amorphous indium gallium oxide with an atomic In:Ga ratio of 1:5, O atom (bonded to 3 Ga; 3.51 Å from the defect) at interstitial H (charge -1; as a hydroxyl; nearest metals Ga at 2.3 Å, Ga at 2.8 Å, Ga at 2.8 Å, Ga at 2.8 Å and Ga at 3.2 Å) by DFT (r2SCAN) (remark: not checked against measurements; a learned potential made the glass; the structure isn't a minimum in HSE06; metals trap two of the electrons, and in HSE06 such forms are almost never as stable as charge +1; without the cell's charged background, about 0.2 eV higher per unit of positive charge; with the core hole its sign may differ) => initial-state O 1s binding energy relative to the average for oxygen in the defect-free film 0.24 eV, change in the atom's initial-state O 1s binding energy on introducing the defect 0.02 eV
amorphous mixed oxide of indium, gallium and zinc in the atomic proportions 1:4:1, O atom (bonded to 3 Ga and 1 Zn; 2.95 Å from the defect) at an O vacancy (charge 0; the missing O was bonded to 1 In, 2 Ga and 1 Zn; nearest metals Ga at 1.5 Å, Zn at 1.8 Å, In at 2.3 Å, Ga at 2.8 Å and Zn at 3.1 Å) by DFT (r2SCAN) (remark: not checked against measurements; a learned potential made the glass; with the core hole its sign may differ) => initial-state O 1s binding energy relative to the average for oxygen in the defect-free film 0.28 eV, change in the atom's initial-state O 1s binding energy on introducing the defect 0.17 eV
amorphous mixed oxide of indium, gallium and zinc in the atomic proportions 1:1:2, O atom (bonded to 2 In, 1 Ga and 1 Zn; 3.11 Å from the defect) at an O vacancy (charge 0; the missing O was bonded to 1 In, 1 Ga and 2 Zn; nearest metals Zn at 1.8 Å, In at 1.9 Å, Zn at 1.9 Å, Ga at 2.5 Å and Zn at 3.4 Å) by DFT (r2SCAN) (remark: not checked against measurements; a learned potential made the glass; with the core hole its sign may differ) => initial-state O 1s binding energy relative to the average for oxygen in the defect-free film 0.54 eV, change in the atom's initial-state O 1s binding energy on introducing the defect 0.10 eV
amorphous indium gallium oxide with an atomic In:Ga ratio of 1:1, O atom (bonded to 2 In and 1 Ga; 3.04 Å from the defect) at an O vacancy (charge 0; the missing O was bonded to 3 In and 1 Ga; nearest metals In at 1.7 Å, In at 2.0 Å, In at 2.4 Å, Ga at 2.4 Å and Ga at 3.4 Å) by DFT (r2SCAN) (remark: not checked against measurements; a learned potential made the glass; with the core hole its sign may differ) => initial-state O 1s binding energy relative to the average for oxygen in the defect-free film -0.65 eV, change in the atom's initial-state O 1s binding energy on introducing the defect 0.14 eV